Calculated properties

Al5PdY3 (P-62m) by PET-MAD-S 1.6 (machine-learned potential) (remark: without LO-TO splitting) -> highest zone-center phonon 307 cm⁻¹
Br2F4GeRb2 (I4/mmm) by PET-MAD-S 1.6+D3(BJ) (machine-learned potential) -> formation energy -2.5 eV per atom
aluminium vanadate (F-43m) by RPA@r2SCAN -> formation energy -2.7 eV per atom
Ba2CdH6 (P-3m1), on the lattice of Ba2MgH6 by PBEsol (remark: doubtful) -> mean electronic relative permittivity 6.277, long-wavelength refractive index (mean over directions) 2.506
ordered GaTe0.25Se0.5S0.25 (Pm) by MACE-MPA-0+D3(BJ) (machine-learned potential) -> lowest optical phonon at the zone centre (negative if imaginary) 55.04 cm⁻¹
AgInMgNi (F-43m) by PBEsol (remark: without LO-TO splitting) -> highest zone-center phonon 244 cm⁻¹
ordered Sc0.5In0.25Al0.25N (Pm), +0.5% (010) biaxial strain by PET-OMAD-S (machine-learned potential) -> volume 13 Å³ per atom
ordered Mg0.2Zn0.8S0.6Se0.4 (R3m), uniaxially strained by +2.4% along [1-100] by HSE06 -> calculated smallest direct gap 2.516 eV, energy relative to the unstrained cell 3.090 meV/atom, uniaxial stress, positive in tension 1.913 GPa
CuNi2W (I-4m2) by MACE-MPA-0 (machine-learned potential) -> shear modulus (Hill average) 87.47 GPa, Young's modulus (Hill average) 232.6 GPa, elastic constant C11 285.4 GPa, elastic constant C12 202.2 GPa, elastic constant C13 183.9 GPa, elastic constant C33 341.2 GPa
YGaV2O8 (I-4) by PBEsol -> volume 11 Å³ per atom
CdGaIrRh (F-43m) by PBEsol+DMFT -> largest lasting moment of a d shell in the paramagnet 0.045 μB, largest instantaneous moment of a d shell 1.135 μB, mass enhancement of the quasiparticles 1.067
Cl5Fr2Na3 (C2/m) by r2SCAN -> bulk modulus 19 GPa
CdMgO3Zn (P63mc) by PBEsol -> elastic constant C13 91.62 GPa, elastic constant C33 197.4 GPa, elastic constant C44 27.41 GPa, Poisson's ratio (Hill average) 0.374, longitudinal speed of sound in a polycrystal 5.526 km/s, transverse speed of sound in a polycrystal 2.482 km/s
AlAu5Li (P4/mmm) by PET-OMat-S (machine-learned potential) -> shear modulus (Hill average) 21.82 GPa, Young's modulus (Hill average) 61.04 GPa, elastic constant C11 134.0 GPa, elastic constant C12 66.75 GPa, elastic constant C13 96.09 GPa, elastic constant C33 124.3 GPa
PtRu (P4/mmm) by LAK -> density of states within about 0.4 eV of the Fermi level 1.377 states/eV per atom, energy of mixing from Pt and Ru in the Fm-3m structure 2.062 meV/atom
AlBiO4 (P3121) by r2SCAN (remark: without LO-TO splitting) -> highest zone-center phonon 856 cm⁻¹
Rb2NaInI4 (P2/m), +0.75% biaxial strain in the (100) plane by PBEsol -> lowest optical phonon at the zone centre (negative if imaginary) 22.28 cm⁻¹, mean electronic relative permittivity 3.756, long-wavelength refractive index (mean over directions) 1.938
lead(II) oxide (Pnma), external pressure of 3 GPa by rVV10 (remark: without LO-TO splitting) -> highest zone-center phonon 477 cm⁻¹
211 MAX phase AlCZr2 by WC -> density of states within about 0.2 eV of the Fermi level 0.335 states/eV per atom
FeO3Sc (Amm2) by LAK (remark: not the ground state; doubtful: it includes the strain energy of another functional's geometry) -> formation energy -2.8 eV per atom
BeZn3Se2Te2 (Pmm2) by PET-OMat-S+D3(BJ) (machine-learned potential) -> shear modulus (Hill average) 28.78 GPa, Young's modulus (Hill average) 74.12 GPa, Poisson's ratio (Hill average) 0.288, longitudinal speed of sound in a polycrystal 4.226 km/s, transverse speed of sound in a polycrystal 2.307 km/s, elastic Debye temperature 266.6 K
AsAuKRb (P21/m), -0.75% (010) biaxial strain by r2SCAN -> lowest optical phonon at the zone centre (negative if imaginary) 42.36 cm⁻¹
MgNV3 (Pm-3m) by N12 -> bulk modulus 189 GPa
A15 Nb3Te by r2SCAN-L -> formation energy -0.2 eV per atom